First-principles data

VSi2 [P6222], interstitial Br, Br takes a site of Si and pushes that atom out, under 1 bar each of HBr and H2, if no compound forms by RPBE on rescaled r2SCAN geometries (remark: not checked against measurements; the lowest interstitial has a host atom off its site, which may take a high barrier to reach; in the undisturbed crystal it would dissolve less, bind to vacancies much more strongly and perhaps move faster) -> log₁₀ c_eq (dissolved Br atoms per host atom, T = 100 °C) -118.8, log₁₀ c_eq (dissolved Br atoms per host atom, T = 400 °C) -68.1, log₁₀ c_eq (dissolved Br atoms per host atom, T = 800 °C) -44.6
zincblende CSi, S on the C site (SC), q = +1, 1 unpaired spin, without phonon-carrier scattering by r2SCAN + T-matrix and Boltzmann transport (remark: this method missed its lab check on dopants that give free carriers; the defect's scattering is probably a little low; leaves out scattering by the defect's spin or reorientation; may not be converged in the phonon mesh; sensitive to a small gap between the defect's levels) -> concentration of defects at which the phonon thermal conductivity at 300 K falls by 10% 7.9e+18 cm^-3, concentration of defects at which the phonon thermal conductivity at 300 K falls by 50% 2.1e+20 cm^-3
N2OSi2 [No. 36], Al-H pair (Al_{Si}–H_{i}), most stable configuration of each charge state by HSEsol (remark: the supercell may bias an open shell's anisotropy; not checked against measurements) -> linear strain dependence of the formation energy under in-plane biaxial tension on (001), defect charge +1, Fermi level pinned at the valence band edge -16 meV/%, formation energy strain slope, uniaxial tension ∥ [100], q = +1, E_F − E_VBM = 0 -7 meV/%
monoclinic HfO2 [No. 14], La-N pair (LaHf–NO), charge -1, spin 1/2, on the O site with 4 Hf at a mean 2.20 Å, about C1 symmetry, nucleus: O with 2 Hf at 1.97 to 2.05 Å and 1 La at 2.23 Å, 4.45 Å from the atom with the most spin by r2SCAN on HSE06 geometries (remark: this charge is never the stable one) -> ¹⁷O C_Q 1.46 MHz, net unpaired spin inside the atomic Voronoi polyhedron 0.022 electrons
the reaction HfCpCl3(g) + (CH3)3CNH2(g) → HfN(s) + CH3C(CH2)CH3(g) + 5/2 C2H2(g) + 3 HCl(g) by optB88-vdW//rev-vdW-DF2 (remark: this method missed its lab check, putting depositions too far uphill) -> ΔE_rxn (electronic) 8.60 eV, free energy of reaction, ΔG_r, at 200 °C and a partial pressure of 1 bar for each gas 4.78 eV, free energy of reaction, ΔG_r, at 300 °C and a partial pressure of 1 bar for each gas 4.11 eV, free energy of reaction, ΔG_r, at 400 °C and a partial pressure of 1 bar for each gas 3.44 eV
diffusion of the pair of substitutional Ag and a vacancy on Ni sites along the Σ5 (310)[001] symmetric tilt grain boundary in CsCl-type NiAl by r2SCAN (remark: not checked against measurements; a lower path may exist) -> ΔE_m ([001]) 2.16 eV
decomposition of TaCl* to Ta* and Cl* on the (10-12) surface of TaSi2, Si-terminated and precovered with 5.2 Cl per nm², 1.53 nm² of surface per periodic cell by r2SCAN+rVV10//rev-vdW-DF2 (remark: the same calculation in rev-vdW-DF2 missed its lab check on clean surfaces' barriers; the barrier may be too high, as the path starts above the reactants' lowest state; the saddle has no imaginary mode on a rigid slab; the surface itself rearranges; the layer rearranges into a higher form than its reference, and a lower one may exist; the barrier may be too low, as DFT didn't follow the whole path) -> ΔE_TS relative to the clean surface (gas-phase reference for both) 2.43 eV
gas-phase ion-pair formation e⁻ + V(NtBu)F3 → VF3⁻ + NtBu⁺ (rearranged) + e⁻ by B2GP-PLYP-D3(BJ)//ωB97X-D3(BJ) (remark: not checked against measurements) -> minimum energy thermochemically required for the reaction at 0 K 8.96 eV
SZn [No. 216], S_Zn at the perfect screw dislocation, Burgers vector 1/2⟨110⟩, line along ⟨110⟩, core structure: shuffle set, in the middle of a six-membered ring, one defect per 15.2 Å of line by r2SCAN (remark: this method missed its lab check in Si; the core shifts or is rebuilt, so it depends on the defects' spacing) -> defect–dislocation interaction energy at E_F = E_g/2 above the VBM, attraction counted as positive, charge -2 at the core and 0 in bulk 2.44 eV, E_b to the dislocation (q = +1, E_b > 0 attractive) 1.85 eV, E_b to the dislocation (q = 0, E_b > 0 attractive) 1.99 eV, E_b to the dislocation (q = -1, E_b > 0 attractive) 2.10 eV, E_b to the dislocation (q = -2, E_b > 0 attractive) 3.05 eV
Mo [No. 229], pair of substitutional silver (replacing molybdenum) and interstitial oxygen atoms, 108-site cell, d_pair = 2.61 Å, 2 host neighbors in common, CN(O–Mo) = 5 by r2SCAN -> closest O-Mo contact 1.94 Å
clean tantalum (110) surface, ordered monolayer of the alkyne C20H38 (R-C≡CH → RCC* + ½ H2, R = octadecyl), coverage 5.21 molecules nm⁻², 2 per surface cell by r2SCAN+rVV10 on rev-vdW-DF2 geometries (remark: not checked against measurements) -> energy of reaction per attached molecule starting from the unfunctionalised substrate and the gas (negative if downhill) -5.70 eV, substrate work function before coating 5.00 eV
amorphous Si3N4 surface with F and NH densities of 4.3 and 4.3 nm⁻², respectively, surface N atom (bonded to H and Si, and to O of the adsorbate; 0.4 Å below the adsorbate-free surface's top heavy atom) beside reacted O3 (split into O (on N) and O2 (on Si)), surface concentration Γ = 0.86 nm⁻² by r2SCAN+rVV10 (remark: one small patch, and a learned potential made the glass; the surface is metastable, as it has a lower form; other products may be lower) -> N-H bond distance 1.02 Å, N-Si bond distance 1.77 Å, d(N–O_ads) 1.27 Å
HfO4Zr [No. 7], Al-Si pair (AlZr–SiHf), polar orthorhombic phase, Hf and Zr in alternate (001) planes, charge 0, spin 1/2, about C1 symmetry, nucleus: Zr with 7 O at 2.03 to 2.33 Å, 3.58 Å from the atom with the most spin by PBEsol on HSE06 geometries (remark: a lower, rearranged state exists; the isotropic part is numerically unsure by about 3 MHz; the isotropic part lacks core polarization) -> a_iso(⁹¹Zr) 3.89 MHz
Ni(tmeda)Cl adsorbed on Ni/Si-terminated NiSi(010) (axes b < a < c), tmeda: tetramethylethylenediamine by RPBE//rev-vdW-DF2 (remark: the same calculation in rev-vdW-DF2 missed its lab check; may include a sideways shift of the top layer, which this method favours) -> ΔE_f (vs. Ni(s), CH4(g), NH3(g), HCl(g), H2(g)) 6.04 eV
organosilicate glass (SiCOH) with CH3/Si = 1 (Si22C22O33H66 model), reaction Si-O + CH3OH → Si-OCH3 + H-O of one molecule with one Si-O bond, one site picked for a low-lying TS, d(Si–O) = 1.63 Å, ∠Si–O–Si = 132°, attacked Si bound to 3 O + 1 C, leaving O to 2 Si by PBE0-D3(BJ) on r2SCAN+rVV10 geometries (remark: the glass is a bond-switching model) -> calculated band gap E_g at Γ of the pristine host (no molecule present) 7.60 eV, calculated reactant-state energy gap of the cell at the Gamma point (molecule alongside) 7.25 eV, calculated cell bandgap at the Γ point after the reaction 7.72 eV
reaction Al(N(CH3)2)2Cl* → Al(N(CH3)2)2* + Cl* on Al/Cu-terminated θ-CuAl2(101) by RPBE//rev-vdW-DF2 (remark: this method puts whole depositions too far uphill) -> reaction energy for separately adsorbed reactants and products 0.41 eV